With DFT-r2SCAN, we obtain for TiMo6S8 (P1) a modulus of rigidity of 44 GPa and a Young's modulus E of 115 GPa.
With r²SCAN+rVV10, we obtain for Li<sub>3</sub>La<sub>2</sub>As<sub>3</sub> (P6<sub>3</sub>/mcm, #193) a modulus of rigidity of 32 GPa and a Young's modulus E of 80 GPa.
With r²SCAN+rVV10, we obtain for NaPt<sub>2</sub>Al (Cmcm, #63) a modulus of rigidity of 34 GPa and a Young's modulus E of 93 GPa.
Calculations on CaPbI4 (C2/m) with r²SCAN+rVV10 yield a modulus of rigidity of 8 GPa and a Young's modulus E of 19 GPa.
Calculations on Cs<sub>2</sub>Zr<sub>9</sub>Ru<sub>12</sub>Al<sub>5</sub>As<sub>2</sub> (P-4m2, #115) with DFT-r2SCAN yield a modulus of rigidity of 37 GPa and a Young's modulus E of 87 GPa.
Calculations on BeAl2SnN4 (Cm) with DFT-r2SCAN yield a modulus of rigidity of 116 GPa and a Young's modulus E of 288 GPa.
Calculations on CoGaAs (R-3m, #166) with DFT-PBEsol yield a modulus of rigidity of 29 GPa and a Young's modulus E of 82 GPa.
With DFT-r2SCAN, we obtain for Tl4RhNb3O14 (R-3m) a modulus of rigidity of 73 GPa and a Young's modulus E of 189 GPa.
With DFT-r2SCAN, we obtain for NaLiS (Pnma) a modulus of rigidity of 28 GPa and a Young's modulus E of 69 GPa.
Calculations on Sr<sub>3</sub>Hg<sub>9</sub>TeS<sub>11</sub> (P1, #1) with r²SCAN+rVV10 yield a modulus of rigidity of 15 GPa and a Young's modulus E of 36 GPa.
With DFT-r2SCAN, we obtain for Pd<sub>8</sub>InB (P3m1, #156) a modulus of rigidity of 49 GPa and a Young's modulus E of 135 GPa.
Calculations on LiNi8Ga3O16 (Pm) with DFT-r2SCAN yield a modulus of rigidity of 75 GPa and a Young's modulus E of 200 GPa.
Calculations on Hg<sub>2</sub>SnGeAs<sub>4</sub> (I-4, #82) with r²SCAN+rVV10 yield a modulus of rigidity of 28 GPa and a Young's modulus E of 72 GPa.
With DFT-r2SCAN, we obtain for KCo<sub>2</sub>Ge<sub>2</sub> (I4/mmm, #139) a modulus of rigidity of 26 GPa and a Young's modulus E of 51 GPa.
With DFT-r2SCAN, we obtain for RbTaN<sub>2</sub> (Pna2<sub>1</sub>, #33) a modulus of rigidity of 28 GPa and a Young's modulus E of 71 GPa.
Calculations on ZnIn<sub>2</sub>SiP<sub>4</sub> (Pc, #7) with r²SCAN+rVV10 yield a modulus of rigidity of 43 GPa and a Young's modulus E of 110 GPa.